Simulation summary

glassy InGaZnO4, O atom (bonded to 2 Ga and 1 Zn; 3.32 Å from the defect) at an O vacancy holding one H (charge -1; as H on metal; the missing O was bonded to 1 In and 2 Zn; nearest metals Zn at 1.9 Å, In at 2.2 Å, Zn at 2.4 Å, Ga at 3.0 Å and Zn at 3.5 Å) by r²SCAN (remark: such values missed their lab check; a learned potential made the glass; metals trap two of the electrons, and in HSE06 such forms are almost never as stable as charge +1) => quadrupole coupling C_Q of ¹⁷O 6.02 MHz, field-gradient asymmetry η 0.03